Computed values

HSE06 run on V4N (space group No. 221) (remark: without LO-TO splitting) finished: highest phonon wavenumber at q = 0 (without LO–TO splitting) = 731 cm^-1
HSE06 run on RbSmO2 (space group No. 166), +1.5% uniaxial strain along [0001], other dimensions held finished: net spin moment = 1.25 μB/atom
PET-OMat-S (machine-learned potential) run on Cr3IrN (space group Pm-3m) finished: formation enthalpy = -0.34 eV per atom
r²SCAN run on Sc4NbGa3 (space group No. 139) finished: volume = 19.1 Å^3/atom
optPBE-vdW run on BaMoSe4 (space group No. 88) finished: volume = 33.0 Å^3/atom
M05 run on CuAlSSe (space group No. 7), P1 order with 50% unlike pairs finished: computed band gap = 3.84 eV
HSE12 run on cadmium carbodiimide (space group No. 166) finished: computed band gap = 4.03 eV
r²SCAN run on Cd4MgSTe4 (space group No. 160) finished: computed band gap = 0.86 eV
PBEsol+DMFT run on Mn2CrGeS6 (space group No. 146), +3% uniaxial strain along [0001] finished: highest long-lived on-site d-electron moment in the paramagnetic (PM) phase = 2.906 μ_B, max. instantaneous d moment = 3.192 μ_B
WC run on HgZn3S3Se (space group No. 156) finished: volume = 21.7 Å^3/atom
r2SCAN+D3(BJ)-ATM run on Sc3TiSn2N2 (space group No. 156) finished: formation enthalpy = -1.40 eV per atom
HSE06 run on trilithium nitride (space group No. 63) finished: strong optical absorption onset E_onset at 10 μm⁻¹ = 3.720 eV, optical reflectance for 589 nm light = 13.79 %, optical constant n at 589 nm = 2.182, k (589 nm) = 0.000, optical constant n at 193 nm = 1.855, k (193 nm) = 1.886; vs experimental value: Li3N (P6/mmm): refractive index = 2.12 (at 589 nm, only one index listed)